First-principles data

a mean-field microkinetic model on r²SCAN+rVV10//rev-vdW-DF2 (worse than guessing on published processes) predicts that thermal atomic layer deposition of ruthenium from Ru(acac)2(CO)₂ and H₂O on the Ru(0001) surface (doses: 10 Pa for 2 s then 100 Pa for 10 s, with 5 s purges, acac: acetylacetonate) (remark: this model missed its lab check; the model has no sink for the precursor's carbon, so any that stays limits growth; self-limited growth) has a net GPC (Ru, 300 °C) of 1.7 atoms/nm² and a net GPC (Ru, 400 °C) of 2.4 atoms/nm². a mean-field microkinetic model on RPBE//rev-vdW-DF2 (worse than guessing on published processes) predicts that thermal ALD of RuSi on Ru/Si-terminated CsCl-type RuSi(110) from Ru(EtCp)2, then SiH2Cl2 (doses: 10 Pa for 2 s then 100 Pa for 10 s, with 5 s purges) (remark: this model missed its lab check; growth from the precursor alone may be false; the model has no sink for the precursor's carbon, so any that stays limits growth; some by-products' volatility is assumed; no growth of RuSi; that may be false, as this functional puts deposition too far uphill) has a net GPC (Ru, 100 °C) of 0.00 atoms/nm², a net GPC (Si, 100 °C) of 0.00 atoms/nm², a net GPC (Ru, 200 °C) of 0.00 atoms/nm², a net GPC (Si, 200 °C) of 0.00 atoms/nm², a net GPC (Ru, 300 °C) of 0.00 atoms/nm² and a net GPC (Si, 300 °C) of 0.00 atoms/nm².